Simulation summary

DFT-r2SCAN predicts that AlPd2Y2 in Immm has a mean atoms-in-molecules (AIM) charge on Y of 1.63 e, a mean atoms-in-molecules (AIM) charge on Pd of -1.88 e and a mean atoms-in-molecules (AIM) charge on Al of 0.49 e.